{"formula": "Ge2As2Te5", "sg": "P-3m1", "case": "-1.6% biaxial strain parallel to (10-10)", "xc": "r2SCAN+rVV10", "remark": "doubtful: the gap is so narrow that the bands may be crossed or inverted", "calculated smallest direct gap [eV]": 0.254}
{"formula": "Rb4LiH5", "sg": "R-3m", "xc": "GW (G0W0@r2SCAN)", "calculated smallest direct gap [eV]": 5.265}